Relaxed structures from a DFT study of Pd substituting for Al at the (211) twin boundary in θ-CuAl2

They can include metastable forms and reference structures, such as a clean host or a free molecule. Learned potentials proposed many of the starting structures, and made any amorphous part.

A periodic cell (Al95Cu48Pd), relaxed in r2SCAN with the first 24 atoms held:
144
Lattice="6.8402 -4.8015 0 1.689 9.603 0 0 0 28.1067" pbc="T T T"
Cu 1.464 2.077 0.713
Cu 2.308 6.878 0.713
Al 4.456 -0.753 1.02
Al 5.3 4.048 1.02
Al 5.98 -3.622 1.318
Al 6.825 1.18 1.318
Al 1.536 -0.371 1.495
Al 2.381 4.43 1.495
Al 3.8 1.877 1.702
Al 4.644 6.678 1.702
Cu 6.787 -1.255 1.821
Cu 7.631 3.546 1.821
Cu 1.587 2.341 26.371
Cu 2.431 7.142 26.371
Al 5.429 0.671 26.752
Al 6.273 5.473 26.752
Al 0.71 0.084 27.033
Al 1.554 4.885 27.033
Al 2.979 -1.721 27.088
Al 3.823 3.08 27.088
Al 6.177 -1.979 27.387
Al 7.022 2.823 27.387
Cu 3.087 0.707 27.653
Cu 3.932 5.509 27.653
Cu 5.322 0.297 3.06
Cu 6.168 5.097 3.057
Al 1.455 2.059 3.267
Al 2.3 6.861 3.266
Al 5.31 -2.188 3.71
Al 3.001 -0.567 3.677
Al 6.154 2.615 3.712
Al 3.845 4.234 3.679
Al 7.631 -0.082 4.01
Al 8.477 4.718 4.008
Cu 3.8 1.764 4.246
Cu 4.646 6.563 4.239
Cu 2.289 3.227 5.407
Cu 3.136 8.025 5.404
Al 5.296 0.232 5.619
Al 6.139 5.029 5.614
Al 6.796 -2.424 5.935
Al 7.631 2.38 5.937
Al 2.306 0.758 6.066
Al 3.151 5.562 6.065
Al 3.804 -1.897 6.345
Al 4.643 2.917 6.358
Cu 7.636 -0.092 6.569
Cu 8.484 4.702 6.565
Cu 5.296 -3.433 7.732
Cu 6.135 1.377 7.748
Al 2.287 3.172 7.964
Al 3.148 7.959 7.956
Al 3.795 0.517 8.299
Al 4.638 5.321 8.297
Al 6.129 -1.1 8.363
Al 6.966 3.7 8.365
Al 0.811 1.026 8.68
Al 1.645 5.843 8.701
Cu 3.801 -1.955 8.893
Cu 4.617 2.846 8.908
Cu 2.314 -0.516 10.092
Cu 3.146 4.317 10.097
Al 5.283 -3.486 10.272
Al 6.117 1.337 10.288
Al 0.822 3.439 10.565
Al 1.661 8.239 10.564
Al 3.141 1.818 10.763
Al 4.043 6.627 10.766
Al 4.644 -0.801 11.035
Al 5.465 4.02 11.029
Cu 0.765 0.932 11.183
Cu 1.631 5.766 11.251
Cu 6.164 -2.306 12.3
Cu 6.972 2.52 12.324
Al 2.325 -0.54 12.672
Al 3.157 4.196 12.666
Al 5.618 6.562 13.045
Al 7.124 -0.104 13.068
Al 4.708 1.758 13.071
Al 8.022 4.823 13.118
Pd 1.89 2.055 13.269
Al 2.442 6.849 13.28
Cu 4.672 -0.682 13.604
Cu 5.524 4.125 13.596
Cu 6.213 -2.19 14.732
Cu 7.078 2.655 14.753
Al 3.234 0.778 15.089
Al 4.099 5.548 15.066
Al 1.732 3.475 15.331
Al 2.542 8.316 15.446
Al 6.123 0.295 15.55
Al 6.97 5.102 15.586
Al 3.896 -1.875 15.743
Al 4.785 2.929 15.78
Cu 1.725 5.94 15.828
Cu 0.861 1.145 15.863
Cu 2.367 -0.339 17.115
Cu 3.204 4.451 17.085
Al 6.24 -2.113 17.293
Al 7.087 2.666 17.312
Al 4.685 0.539 17.737
Al 2.377 2.139 17.741
Al 5.516 5.338 17.751
Al 3.219 6.924 17.768
Al 0.049 0.014 18.068
Al 0.898 4.824 18.06
Cu 3.896 -1.796 18.292
Cu 4.737 3.01 18.309
Cu 5.411 -3.246 19.454
Cu 6.251 1.551 19.461
Al 2.404 -0.25 19.665
Al 3.235 4.552 19.654
Al 0.908 2.41 19.977
Al 1.748 7.206 19.991
Al 5.389 -0.781 20.113
Al 6.236 4.021 20.119
Al 3.894 1.872 20.415
Al 4.737 6.666 20.409
Cu 0.058 0.083 20.618
Cu 0.898 4.882 20.621
Cu 2.403 3.421 21.785
Cu 3.249 8.22 21.786
Al 5.41 -3.163 22.013
Al 6.254 1.642 22.017
Al 3.907 -0.514 22.355
Al 1.571 1.095 22.407
Al 4.752 4.286 22.355
Al 2.417 5.895 22.408
Al 6.895 -1.025 22.758
Al 7.74 3.777 22.756
Cu 3.91 1.957 22.962
Cu 4.758 6.757 22.959
Cu 5.401 0.521 24.168
Cu 6.246 5.323 24.169
Al 2.418 3.492 24.32
Al 3.261 8.293 24.319
Al 6.897 -3.401 24.604
Al 7.743 1.4 24.604
Al 4.525 -1.805 24.816
Al 5.369 2.998 24.816
Al 3.071 0.795 25.09
Al 3.913 5.596 25.09
Cu 6.908 -0.918 25.308
Cu 7.752 3.884 25.309

A periodic cell (Al95Cu48Pd), relaxed in r2SCAN with the first 24 atoms held:
144
Lattice="6.8402 -4.8015 0 1.689 9.603 0 0 0 28.1067" pbc="T T T"
Cu 1.464 2.077 0.713
Cu 2.308 6.878 0.713
Al 4.456 -0.753 1.02
Al 5.3 4.048 1.02
Al 5.98 -3.622 1.318
Al 6.825 1.18 1.318
Al 1.536 -0.371 1.495
Al 2.381 4.43 1.495
Al 3.8 1.877 1.702
Al 4.644 6.678 1.702
Cu 6.787 -1.255 1.821
Cu 7.631 3.546 1.821
Cu 1.587 2.341 26.371
Cu 2.431 7.142 26.371
Al 5.429 0.671 26.752
Al 6.273 5.473 26.752
Al 0.71 0.084 27.033
Al 1.554 4.885 27.033
Al 2.979 -1.721 27.088
Al 3.823 3.08 27.088
Al 6.177 -1.979 27.387
Al 7.022 2.823 27.387
Cu 3.087 0.707 27.653
Cu 3.932 5.509 27.653
Cu 5.323 0.296 3.058
Cu 6.17 5.097 3.057
Al 1.458 2.059 3.267
Al 2.301 6.859 3.266
Al 5.31 -2.188 3.709
Al 3.002 -0.567 3.677
Al 6.152 2.614 3.706
Al 3.846 4.234 3.678
Al 7.631 -0.083 4.009
Al 8.48 4.717 4.008
Cu 3.804 1.764 4.241
Cu 4.647 6.561 4.236
Cu 2.294 3.228 5.405
Cu 3.139 8.022 5.405
Al 5.299 0.237 5.62
Al 6.145 5.029 5.61
Al 6.8 -2.42 5.927
Al 7.636 2.383 5.929
Al 2.305 0.76 6.055
Al 3.161 5.56 6.07
Al 3.808 -1.894 6.337
Al 4.648 2.913 6.355
Cu 7.643 -0.086 6.563
Cu 8.486 4.697 6.566
Cu 5.302 -3.428 7.722
Cu 6.156 1.39 7.748
Al 2.297 3.176 7.96
Al 3.143 7.955 7.959
Al 6.136 -1.096 8.346
Al 3.806 0.532 8.275
Al 4.653 5.321 8.301
Al 7 3.709 8.409
Al 0.816 1.033 8.671
Al 1.657 5.842 8.706
Cu 3.803 -1.946 8.877
Cu 4.634 2.857 8.902
Cu 2.323 -0.491 10.067
Cu 3.142 4.309 10.106
Al 5.3 -3.475 10.254
Al 6.144 1.354 10.284
Al 0.811 3.458 10.55
Al 3.998 6.641 10.714
Al 1.654 8.318 10.688
Al 3.184 1.833 10.751
Al 4.666 -0.779 10.999
Al 5.457 4.029 11.037
Cu 0.815 1.006 11.181
Cu 1.636 5.764 11.264
Cu 6.115 -2.316 12.295
Cu 6.947 2.527 12.335
Al 2.349 -0.641 12.581
Al 3.107 4.167 12.687
Al 7.004 -0.033 13.009
Al 4.707 1.738 13.049
Al 5.569 6.529 13.008
Al 1.525 1.98 13.305
Al 2.376 6.839 13.331
Pd 1.664 9.395 13.461
Cu 4.611 -0.699 13.593
Cu 5.459 4.101 13.58
Cu 6.215 -2.126 14.73
Cu 7.013 2.609 14.761
Al 3.284 0.756 15.126
Al 4.054 5.553 15.059
Al 1.712 3.547 15.389
Al 6.925 5.147 15.421
Al 6.128 0.303 15.571
Al 2.44 8.297 15.601
Al 3.876 -1.889 15.755
Cu 0.901 1.179 15.825
Al 4.751 2.936 15.769
Cu 1.705 5.952 15.898
Cu 2.366 -0.333 17.129
Cu 3.209 4.46 17.116
Al 6.216 -2.136 17.288
Al 7.064 2.693 17.323
Al 5.56 5.339 17.688
Al 4.672 0.54 17.755
Al 2.365 2.144 17.759
Al 3.249 6.908 17.809
Al 0.039 0.04 18.059
Al 0.884 4.803 18.075
Cu 3.891 -1.795 18.308
Cu 4.728 3.016 18.309
Cu 5.405 -3.253 19.456
Cu 6.245 1.553 19.455
Al 2.399 -0.251 19.675
Al 3.236 4.551 19.677
Al 0.897 2.407 19.993
Al 1.745 7.206 19.995
Al 5.384 -0.785 20.121
Al 6.228 4.028 20.11
Al 3.886 1.872 20.419
Al 4.742 6.667 20.422
Cu 0.053 0.077 20.62
Cu 0.89 4.882 20.624
Cu 2.395 3.418 21.794
Cu 3.245 8.221 21.793
Al 5.408 -3.164 22.015
Al 6.247 1.641 22.015
Al 3.903 -0.516 22.359
Al 1.567 1.093 22.41
Al 4.746 4.285 22.358
Al 2.413 5.893 22.41
Al 6.888 -1.026 22.757
Al 7.736 3.774 22.759
Cu 3.908 1.956 22.963
Cu 4.753 6.755 22.965
Cu 5.397 0.522 24.17
Cu 6.246 5.321 24.168
Al 2.413 3.492 24.323
Al 3.259 8.294 24.322
Al 6.897 -3.403 24.609
Al 7.738 1.401 24.606
Al 4.524 -1.806 24.816
Al 5.366 2.996 24.818
Al 3.068 0.794 25.094
Al 3.914 5.596 25.092
Cu 6.905 -0.917 25.309
Cu 7.75 3.882 25.31

A periodic cell (Al95Cu48Pd), relaxed in r2SCAN with the first 24 atoms held:
144
Lattice="6.8402 -4.8015 0 1.689 9.603 0 0 0 28.1067" pbc="T T T"
Cu 1.464 2.077 0.713
Cu 2.308 6.878 0.713
Al 4.456 -0.753 1.02
Al 5.3 4.048 1.02
Al 5.98 -3.622 1.318
Al 6.825 1.18 1.318
Al 1.536 -0.371 1.495
Al 2.381 4.43 1.495
Al 3.8 1.877 1.702
Al 4.644 6.678 1.702
Cu 6.787 -1.255 1.821
Cu 7.631 3.546 1.821
Cu 1.587 2.341 26.371
Cu 2.431 7.142 26.371
Al 5.429 0.671 26.752
Al 6.273 5.473 26.752
Al 0.71 0.084 27.033
Al 1.554 4.885 27.033
Al 2.979 -1.721 27.088
Al 3.823 3.08 27.088
Al 6.177 -1.979 27.387
Al 7.022 2.823 27.387
Cu 3.087 0.707 27.653
Cu 3.932 5.509 27.653
Cu 5.329 0.286 3.06
Cu 6.174 5.09 3.059
Al 1.46 2.047 3.267
Al 2.304 6.85 3.266
Al 5.319 -2.198 3.713
Al 3.007 -0.585 3.675
Al 6.163 2.604 3.711
Al 3.852 4.217 3.677
Al 7.643 -0.1 4.009
Al 8.486 4.702 4.012
Cu 3.812 1.744 4.243
Cu 4.657 6.547 4.243
Cu 2.305 3.196 5.41
Cu 3.152 8.003 5.406
Al 5.307 0.202 5.615
Al 6.155 5.008 5.617
Al 6.807 -2.454 5.931
Al 7.656 2.35 5.93
Al 2.327 0.73 6.071
Al 3.169 5.535 6.064
Al 3.82 -1.92 6.36
Al 4.667 2.885 6.353
Cu 7.657 -0.128 6.565
Cu 8.503 4.673 6.57
Cu 5.324 -3.466 7.741
Cu 6.163 1.34 7.728
Al 2.31 3.119 7.963
Al 3.164 7.926 7.963
Al 3.823 0.472 8.305
Al 4.661 5.278 8.288
Al 6.153 -1.14 8.359
Al 6.999 3.662 8.367
Al 0.837 0.975 8.716
Al 1.68 5.801 8.69
Cu 3.817 -2.005 8.908
Cu 4.658 2.81 8.9
Cu 2.337 -0.564 10.119
Cu 3.17 4.258 10.093
Al 5.335 -3.541 10.277
Al 6.156 1.292 10.265
Al 0.851 3.364 10.545
Al 1.673 8.18 10.572
Al 3.212 1.781 10.758
Al 4.045 6.57 10.761
Al 4.691 -0.848 10.992
Al 5.497 3.971 11.036
Cu 1.658 5.705 11.243
Cu 0.865 0.874 11.291
Cu 6.199 -2.387 12.314
Cu 6.95 2.424 12.338
Al 2.371 -0.693 12.746
Al 3.15 4.146 12.673
Al 7.119 -0.138 13.014
Al 7.881 4.687 13.005
Al 5.628 6.482 13.01
Al 4.684 1.688 13.07
Al 2.395 6.785 13.31
Al 1.641 1.923 13.39
Cu 4.741 -0.783 13.485
Cu 5.463 4.078 13.613
Cu 6.25 -2.123 14.768
Cu 7.092 2.742 14.775
Pd 3.315 0.746 15.006
Al 4.111 5.574 15.088
Al 2.668 8.44 15.32
Al 1.691 3.584 15.418
Al 6.07 0.367 15.472
Al 7.001 5.17 15.556
Al 3.886 -1.771 15.714
Al 4.649 2.874 15.739
Cu 1.733 6.044 15.842
Cu 0.877 1.231 15.938
Cu 3.188 4.521 17.107
Cu 2.313 -0.306 17.191
Al 6.211 -2.061 17.312
Al 7.021 2.735 17.295
Al 4.642 0.576 17.71
Al 5.515 5.382 17.729
Al 2.366 2.18 17.769
Al 3.199 6.986 17.755
Al 0.862 4.899 18.045
Al 0.011 0.058 18.078
Cu 3.876 -1.76 18.296
Cu 4.7 3.055 18.293
Cu 6.211 1.592 19.45
Cu 5.386 -3.204 19.468
Al 2.382 -0.209 19.687
Al 3.209 4.599 19.657
Al 0.881 2.447 19.99
Al 1.717 7.247 19.983
Al 5.363 -0.737 20.108
Al 6.204 4.059 20.106
Al 3.869 1.916 20.412
Al 4.721 6.703 20.413
Cu 0.029 0.116 20.626
Cu 0.872 4.924 20.61
Cu 2.38 3.458 21.788
Cu 3.228 8.249 21.787
Al 5.39 -3.135 22.022
Al 6.234 1.679 22.012
Al 3.884 -0.489 22.36
Al 1.557 1.125 22.405
Al 4.732 4.311 22.354
Al 2.394 5.929 22.403
Al 6.88 -0.995 22.752
Al 7.725 3.803 22.76
Cu 3.894 1.982 22.961
Cu 4.739 6.779 22.962
Cu 5.391 0.541 24.166
Cu 6.235 5.34 24.17
Al 2.403 3.507 24.322
Al 3.246 8.31 24.321
Al 6.889 -3.391 24.606
Al 7.731 1.414 24.606
Al 4.516 -1.788 24.816
Al 5.361 3.013 24.811
Al 3.065 0.803 25.088
Al 3.909 5.606 25.089
Cu 6.9 -0.908 25.309
Cu 7.745 3.894 25.312

A periodic cell (Al95Cu48Pd), relaxed in r2SCAN with the first 24 atoms held:
144
Lattice="6.8402 -4.8015 0 1.689 9.603 0 0 0 28.1067" pbc="T T T"
Cu 1.464 2.077 0.713
Cu 2.308 6.878 0.713
Al 4.456 -0.753 1.02
Al 5.3 4.048 1.02
Al 5.98 -3.622 1.318
Al 6.825 1.18 1.318
Al 1.536 -0.371 1.495
Al 2.381 4.43 1.495
Al 3.8 1.877 1.702
Al 4.644 6.678 1.702
Cu 6.787 -1.255 1.821
Cu 7.631 3.546 1.821
Cu 1.587 2.341 26.371
Cu 2.431 7.142 26.371
Al 5.429 0.671 26.752
Al 6.273 5.473 26.752
Al 0.71 0.084 27.033
Al 1.554 4.885 27.033
Al 2.979 -1.721 27.088
Al 3.823 3.08 27.088
Al 6.177 -1.979 27.387
Al 7.022 2.823 27.387
Cu 3.087 0.707 27.653
Cu 3.932 5.509 27.653
Cu 5.325 0.29 3.059
Cu 6.17 5.092 3.057
Al 1.455 2.049 3.264
Al 2.299 6.852 3.265
Al 5.312 -2.194 3.709
Al 3.002 -0.578 3.677
Al 6.156 2.607 3.71
Al 3.847 4.224 3.675
Al 7.635 -0.094 4.008
Al 8.478 4.708 4.011
Cu 3.804 1.751 4.242
Cu 4.649 6.554 4.239
Cu 2.294 3.209 5.403
Cu 3.138 8.01 5.407
Al 5.3 0.214 5.612
Al 6.142 5.018 5.613
Al 6.797 -2.443 5.931
Al 7.644 2.36 5.932
Al 2.31 0.744 6.065
Al 3.154 5.542 6.058
Al 3.807 -1.909 6.348
Al 4.653 2.896 6.349
Cu 7.644 -0.12 6.568
Cu 8.486 4.687 6.567
Cu 5.302 -3.449 7.739
Cu 6.149 1.35 7.727
Al 2.303 3.139 7.958
Al 3.138 7.935 7.959
Al 3.801 0.497 8.296
Al 4.646 5.293 8.283
Al 6.137 -1.121 8.371
Al 6.983 3.673 8.359
Al 0.81 1.012 8.692
Al 1.657 5.8 8.703
Cu 3.792 -1.974 8.888
Cu 4.645 2.821 8.893
Cu 2.304 -0.53 10.094
Cu 3.161 4.268 10.089
Al 5.271 -3.488 10.285
Al 6.156 1.3 10.262
Al 0.811 3.422 10.596
Al 1.674 8.193 10.552
Al 3.173 1.793 10.749
Al 4.035 6.596 10.742
Al 4.633 -0.794 11.013
Al 5.506 3.975 11.013
Cu 0.778 0.936 11.217
Cu 1.657 5.697 11.269
Cu 6.091 -2.293 12.328
Cu 7.007 2.449 12.317
Al 3.202 4.133 12.623
Al 2.303 -0.611 12.666
Al 4.783 1.687 12.951
Al 7.884 4.729 12.988
Al 5.538 6.524 13.043
Al 7.271 -0.127 13.258
Al 1.434 1.919 13.314
Al 2.462 6.841 13.271
Cu 4.637 -0.685 13.609
Cu 5.521 4.078 13.586
Cu 6.248 -2.063 14.792
Cu 7.06 2.627 14.762
Pd 2.407 3.352 14.991
Al 3.221 0.772 15.065
Al 4.067 5.515 15.078
Al 2.515 8.344 15.409
Al 6.972 5.13 15.528
Al 6.074 0.344 15.615
Al 3.888 -1.887 15.758
Cu 0.845 1.179 15.849
Al 4.802 2.921 15.826
Cu 1.703 5.895 15.815
Cu 2.351 -0.32 17.098
Cu 3.237 4.557 17.19
Al 6.219 -2.089 17.318
Al 7.118 2.684 17.328
Al 2.352 2.25 17.597
Al 5.545 5.373 17.734
Al 4.62 0.59 17.806
Al 3.214 6.974 17.762
Al 0.049 0.058 18.057
Al 0.904 4.847 18.071
Cu 3.88 -1.764 18.304
Cu 4.747 3.044 18.331
Cu 5.399 -3.223 19.46
Cu 6.258 1.58 19.476
Al 2.393 -0.22 19.659
Al 3.244 4.58 19.69
Al 0.934 2.431 19.919
Al 1.748 7.227 20.001
Al 5.399 -0.763 20.115
Al 6.24 4.049 20.13
Al 3.896 1.882 20.418
Al 4.735 6.703 20.42
Cu 0.064 0.115 20.61
Cu 0.894 4.896 20.633
Cu 2.398 3.427 21.783
Cu 3.242 8.246 21.793
Al 5.403 -3.145 22.016
Al 6.252 1.651 22.026
Al 3.906 -0.502 22.351
Al 1.56 1.117 22.411
Al 4.742 4.302 22.363
Al 2.416 5.911 22.41
Al 6.894 -1.014 22.764
Al 7.734 3.794 22.752
Cu 3.908 1.965 22.962
Cu 4.752 6.774 22.965
Cu 5.397 0.53 24.174
Cu 6.242 5.334 24.169
Al 2.412 3.5 24.32
Al 3.254 8.301 24.323
Al 6.89 -3.393 24.611
Al 7.74 1.405 24.604
Al 4.523 -1.796 24.814
Al 5.367 3.006 24.815
Al 3.068 0.803 25.09
Al 3.913 5.601 25.089
Cu 6.906 -0.912 25.312
Cu 7.748 3.889 25.309

A periodic cell (Al95Cu48Pd), relaxed in r2SCAN with the first 24 atoms held:
144
Lattice="6.8402 -4.8015 0 1.689 9.603 0 0 0 28.1067" pbc="T T T"
Cu 1.464 2.077 0.713
Cu 2.308 6.878 0.713
Al 4.456 -0.753 1.02
Al 5.3 4.048 1.02
Al 5.98 -3.622 1.318
Al 6.825 1.18 1.318
Al 1.536 -0.371 1.495
Al 2.381 4.43 1.495
Al 3.8 1.877 1.702
Al 4.644 6.678 1.702
Cu 6.787 -1.255 1.821
Cu 7.631 3.546 1.821
Cu 1.587 2.341 26.371
Cu 2.431 7.142 26.371
Al 5.429 0.671 26.752
Al 6.273 5.473 26.752
Al 0.71 0.084 27.033
Al 1.554 4.885 27.033
Al 2.979 -1.721 27.088
Al 3.823 3.08 27.088
Al 6.177 -1.979 27.387
Al 7.022 2.823 27.387
Cu 3.087 0.707 27.653
Cu 3.932 5.509 27.653
Cu 5.316 0.291 3.059
Cu 6.162 5.091 3.057
Al 1.447 2.047 3.261
Al 2.293 6.848 3.263
Al 5.303 -2.196 3.708
Al 2.993 -0.582 3.68
Al 6.144 2.608 3.708
Al 3.837 4.22 3.679
Al 7.622 -0.094 4.011
Al 8.47 4.708 4.01
Cu 3.79 1.748 4.243
Cu 4.64 6.55 4.242
Cu 2.274 3.202 5.404
Cu 3.123 8.006 5.401
Al 5.277 0.206 5.611
Al 6.126 5.01 5.613
Al 6.773 -2.456 5.937
Al 7.623 2.353 5.934
Al 2.289 0.735 6.064
Al 3.13 5.54 6.057
Al 3.791 -1.916 6.359
Al 4.627 2.892 6.354
Cu 7.612 -0.129 6.56
Cu 8.464 4.675 6.565
Cu 6.111 1.346 7.727
Cu 5.273 -3.471 7.752
Al 2.262 3.119 7.956
Al 3.123 7.931 7.952
Al 3.777 0.48 8.301
Al 4.612 5.282 8.292
Al 6.096 -1.132 8.353
Al 6.95 3.662 8.362
Al 0.781 0.985 8.699
Al 1.619 5.808 8.665
Cu 3.769 -2.002 8.908
Cu 4.613 2.823 8.9
Cu 2.292 -0.552 10.1
Cu 3.094 4.273 10.052
Al 5.222 -3.576 10.304
Al 6.101 1.316 10.269
Al 0.794 3.383 10.536
Al 1.633 8.181 10.552
Al 3.147 1.815 10.745
Al 3.995 6.555 10.771
Al 4.631 -0.827 11.008
Al 5.322 3.953 11.143
Cu 0.774 0.877 11.236
Cu 1.59 5.731 11.177
Cu 6.116 -2.349 12.3
Cu 6.948 2.424 12.342
Al 2.288 -0.716 12.678
Pd 3.01 4.042 12.83
Al 7.151 -0.15 13.025
Al 7.892 4.695 13
Al 5.589 6.502 13.037
Al 4.657 1.815 13.071
Al 1.566 1.961 13.272
Al 2.416 6.648 13.291
Cu 4.67 -0.683 13.569
Cu 5.576 4.09 13.668
Cu 6.298 -2.074 14.751
Cu 7.149 2.67 14.785
Al 3.286 0.722 15.079
Al 4.135 5.494 15.067
Al 1.881 3.606 15.28
Al 2.652 8.366 15.314
Al 6.241 0.333 15.569
Al 7.073 5.148 15.559
Al 3.95 -1.901 15.744
Cu 0.962 1.233 15.841
Al 4.809 2.882 15.795
Cu 1.817 6.036 15.913
Cu 2.41 -0.322 17.103
Cu 3.265 4.49 17.13
Al 6.286 -2.067 17.305
Al 7.145 2.73 17.346
Al 4.741 0.561 17.729
Al 2.434 2.172 17.723
Al 5.586 5.363 17.733
Al 3.273 6.98 17.774
Al 0.107 0.09 18.051
Al 0.949 4.866 18.077
Cu 3.933 -1.767 18.295
Cu 4.785 3.032 18.316
Cu 5.443 -3.213 19.461
Cu 6.285 1.577 19.479
Al 2.43 -0.227 19.659
Al 3.282 4.577 19.674
Al 0.945 2.434 19.974
Al 1.779 7.235 19.994
Al 5.422 -0.753 20.12
Al 6.271 4.052 20.124
Al 3.925 1.89 20.415
Al 4.768 6.7 20.41
Cu 0.09 0.116 20.616
Cu 0.934 4.907 20.63
Cu 2.428 3.437 21.787
Cu 3.269 8.247 21.787
Al 5.432 -3.137 22.017
Al 6.278 1.66 22.027
Al 3.927 -0.498 22.354
Al 1.589 1.117 22.414
Al 4.772 4.304 22.356
Al 2.437 5.917 22.414
Al 6.918 -1.006 22.76
Al 7.76 3.803 22.755
Cu 3.929 1.972 22.962
Cu 4.772 6.776 22.958
Cu 5.41 0.533 24.171
Cu 6.256 5.337 24.167
Al 2.426 3.498 24.325
Al 3.269 8.303 24.324
Al 6.904 -3.393 24.603
Al 7.749 1.409 24.603
Al 4.532 -1.794 24.819
Al 5.378 3.009 24.819
Al 3.076 0.806 25.087
Al 3.922 5.607 25.086
Cu 6.914 -0.912 25.309
Cu 7.758 3.892 25.31

A periodic cell (Al95Cu48Pd), relaxed in r2SCAN with the first 24 atoms held:
144
Lattice="6.8402 -4.8015 0 1.689 9.603 0 0 0 28.1067" pbc="T T T"
Cu 1.464 2.077 0.713
Cu 2.308 6.878 0.713
Al 4.456 -0.753 1.02
Al 5.3 4.048 1.02
Al 5.98 -3.622 1.318
Al 6.825 1.18 1.318
Al 1.536 -0.371 1.495
Al 2.381 4.43 1.495
Al 3.8 1.877 1.702
Al 4.644 6.678 1.702
Cu 6.787 -1.255 1.821
Cu 7.631 3.546 1.821
Cu 1.587 2.341 26.371
Cu 2.431 7.142 26.371
Al 5.429 0.671 26.752
Al 6.273 5.473 26.752
Al 0.71 0.084 27.033
Al 1.554 4.885 27.033
Al 2.979 -1.721 27.088
Al 3.823 3.08 27.088
Al 6.177 -1.979 27.387
Al 7.022 2.823 27.387
Cu 3.087 0.707 27.653
Cu 3.932 5.509 27.653
Cu 5.327 0.293 3.06
Cu 6.169 5.095 3.059
Al 1.458 2.054 3.268
Al 2.302 6.857 3.268
Al 5.314 -2.192 3.714
Al 3.003 -0.573 3.679
Al 6.159 2.61 3.712
Al 3.847 4.228 3.68
Al 7.64 -0.09 4.012
Al 8.478 4.711 4.015
Cu 3.807 1.756 4.245
Cu 4.651 6.56 4.246
Cu 2.297 3.212 5.413
Cu 3.142 8.017 5.412
Al 5.306 0.224 5.62
Al 6.148 5.027 5.621
Al 6.798 -2.434 5.935
Al 7.645 2.37 5.935
Al 2.317 0.748 6.073
Al 3.161 5.55 6.068
Al 3.811 -1.897 6.36
Al 4.657 2.906 6.355
Cu 7.651 -0.108 6.573
Cu 8.493 4.693 6.576
Cu 5.31 -3.436 7.747
Cu 6.156 1.366 7.738
Al 2.304 3.145 7.972
Al 3.145 7.945 7.972
Al 3.81 0.502 8.304
Al 4.647 5.308 8.301
Al 6.141 -1.111 8.366
Al 6.985 3.689 8.37
Al 0.823 1.011 8.709
Al 1.664 5.809 8.714
Cu 3.798 -1.968 8.908
Cu 4.646 2.838 8.902
Cu 2.316 -0.529 10.123
Cu 3.167 4.281 10.121
Al 5.31 -3.485 10.278
Al 6.151 1.315 10.271
Al 0.829 3.424 10.577
Al 1.669 8.207 10.571
Al 3.191 1.806 10.757
Al 4.04 6.601 10.778
Al 4.649 -0.786 11.033
Al 5.501 4.006 11.034
Cu 0.82 0.924 11.268
Cu 1.642 5.702 11.287
Cu 6.154 -2.29 12.29
Cu 6.982 2.473 12.314
Al 2.31 -0.669 12.707
Al 3.134 4.113 12.7
Al 4.745 1.691 13.018
Al 7.894 4.741 13.033
Al 5.619 6.493 13.05
Al 7.061 -0.02 13.226
Al 1.564 1.972 13.348
Al 2.429 6.78 13.315
Cu 4.653 -0.751 13.59
Cu 5.49 4.052 13.598
Cu 6.171 -2.34 14.699
Cu 7.109 2.633 14.742
Al 3.311 0.688 15.081
Al 4.133 5.49 15.074
Al 1.631 3.569 15.443
Al 2.597 8.361 15.379
Al 6.996 5.041 15.588
Al 3.918 -1.917 15.749
Pd 6.272 0.127 15.744
Al 4.779 2.838 15.744
Cu 1.853 6.026 15.84
Cu 0.947 1.169 15.867
Cu 2.384 -0.345 17.122
Cu 3.241 4.443 17.102
Al 6.233 -2.136 17.27
Al 7.076 2.642 17.271
Al 4.721 0.531 17.712
Al 2.412 2.131 17.748
Al 5.533 5.34 17.75
Al 3.229 6.937 17.769
Al 0.909 4.841 18.029
Al 0.054 0.01 18.058
Cu 3.89 -1.794 18.303
Cu 4.744 3.003 18.301
Cu 5.413 -3.239 19.442
Cu 6.25 1.565 19.466
Al 2.404 -0.246 19.667
Al 3.25 4.556 19.657
Al 0.908 2.417 19.961
Al 1.741 7.218 19.984
Al 5.377 -0.769 20.116
Al 6.229 4.03 20.119
Al 3.893 1.871 20.408
Al 4.734 6.68 20.411
Cu 0.052 0.09 20.611
Cu 0.898 4.886 20.597
Cu 2.399 3.426 21.775
Cu 3.239 8.231 21.787
Al 5.404 -3.149 22.008
Al 6.254 1.651 22.014
Al 3.899 -0.507 22.352
Al 1.569 1.104 22.4
Al 4.744 4.294 22.355
Al 2.405 5.903 22.4
Al 6.893 -1.017 22.75
Al 7.734 3.789 22.755
Cu 3.906 1.964 22.96
Cu 4.748 6.766 22.957
Cu 5.398 0.526 24.163
Cu 6.24 5.332 24.165
Al 2.408 3.496 24.314
Al 3.255 8.299 24.32
Al 6.894 -3.396 24.601
Al 7.737 1.406 24.604
Al 4.519 -1.798 24.815
Al 5.366 3.001 24.813
Al 3.068 0.797 25.089
Al 3.911 5.6 25.087
Cu 6.904 -0.915 25.309
Cu 7.748 3.888 25.307
